Task: estimate the r²SCAN on HSE06 geometries result for Ni at the Al position in AlN (charge +1, spin 1, about C3v symmetry, nucleus: Al with 4 N at 1.87 to 1.94 Å, 3.13 Å from the atom with the most spin, mean of 3 alike) (remark: may be spin-contaminated).
Answer: quadrupole coupling eQVzz/h of ²⁷Al 4.81 MHz and net spin on the atom (in its Voronoi cell) 0.004 electrons